Mg,Ta-codoped polar orthorhombic HfO$_2$ (Pca2₁) with 6.25% Mg and 12.5% Ta on the cation sites, stress-free, one quasi-random Hf26Ta4Mg2O64 cell, lowest unconstrained path found for polarization reversal in 32 formula units | r²SCAN+rVV10 (remark: the saddle is unconfirmed) | V/N$_{cation}$ at the transition state 34.72 Å^3 | theoretical bandgap (at the transition state) 4.49 eV
polar o-ZrO$_2$ co-doped with cation-site Y (3.12%) and anion-site H (1.56%), stress-free, one quasi-random Zr31YO63H cell, uniform polarization reversal with oxygen crossing the cation planes, through Pbcm | r²SCAN+rVV10 | V/N$_{cation}$ at the transition state 33.19 Å^3 | theoretical bandgap (at the transition state) 4.51 eV